{"compound": "Mg5Sc6Sn", "space_group": "Cmmm, no. 65", "method": "r2SCAN", "d ln M/d ln V": 1.08, "bulk modulus −V(∂P/∂V) [GPa]": 56.1}